A C-for-O substitution adjacent to a Zr-for-Al substitution in alpha-aluminum(III) oxide (charge -1, atom: C with 3 Al at 1.86 to 1.95 Å and 1 Zr at 1.96 Å, part of the defect) was studied in HSE06 ΔSCF on r²SCAN geometries (remark: such values missed their lab check), where its C 1s binding energy minus that of carbon substituting for aluminum in charge state +1 equals -13.21 eV.
The reaction HBr(g) → HBr(surface, split or whole) on clean (10-10) surface of GaN following HBr adsorption to a coverage of 3.0 molecules/nm² (0.99 nm² surface cell) was studied in r²SCAN+rVV10 (remark: not checked against measurements), where its mean differential reaction energy over the range from zero to this coverage equals -3.35 eV and its ΔEr averaged over the coverage interval starting at 2.0 nm⁻² and ending at this coverage equals -3.11 eV.
Within LAK on r²SCAN geometries, an In atom (bonded to 5 O; 3.53 Å from the defect) at interstitial H (charge -1; as H on metal; nearest metals In at 1.9 Å, In at 2.0 Å, Ga at 3.2 Å, Ga at 3.2 Å and In at 3.5 Å) in non-crystalline In-Ga oxide of metal composition In:Ga = 1:2 (remark: such values missed their lab check, which had only other elements; a learned potential made the glass; usually not the lowest form at this charge; includes a lasting rearrangement of the glass; the sign means little, as η is near 1) is found to have a ¹¹⁵In NMR quadrupolar coupling parameter C_Q of -281 MHz.
Within B3LYP-D4/C-PCM with no outer waters, [Ga(CH₂N₅)(CH₃N₅)(OH)₂(H₂O)]⁰(aq) (trigonal bipyramidal, singlet, ligand bound by 2 ring N, protonated at ring N; ligand, in any protonation state: 5-aminotetrazolate) is found to have an O–H bond length for the most positively charged H of 0.971 Å, a zero-point vibrational energy of 447.5 kJ mol⁻¹ and a number of atoms directly bonded to the gallium atom of 5.